Within PET-OMat-S (machine-learned potential), rhombohedral Sn3PtS8 [No. 166] is found to have an enthalpy of formation of -0.40 eV/atom. Ge substituting for Ga (site 1 of 3) in Ga3Al2As5 [Cm] (1 in 9) was studied in LDA (remark: doubtful: it includes the strain energy of another functional's geometry), where its substitution energy E_sub equals 1.23 eV. trigonal HfZr2W3N6 [No. 143] was studied in GGA-PBEsol, where its calculated energy gap equals 0.00 eV. The V_O⁰ defect (next to 1 Si) in tetragonal Zr2GeSiO8 [No. 82] (relative to the pure elements, supercell of 24 atoms) was studied in GGA-PBEsol, where its defect formation energy equals 5.84 eV. Ca4PSbO [I4mm] was studied in MACE-MPA-0 (machine-learned potential), where its bulk elastic modulus equals 47 GPa. Within GGA-PBEsol, a neutral Zn vacancy (next to 3 S and 1 Se) in Zn2SSe [R3m] (28-atom cell) is found to have a mean outward NN displacement Δr around the defect of -0.060 Å and a max. displacement of host atoms of 0.179 Å. Within optB86b-vdW, monoclinic Na3MnCPO7 [No. 11] is found to have a net magnetization of 0.38 μB per atom. Within GGA-PBE, Nb2AlC MAX phase is found to have a near-Fermi-level density of states (DOS, window half-width ≈ 0.4 eV) of 0.371 states/eV per atom.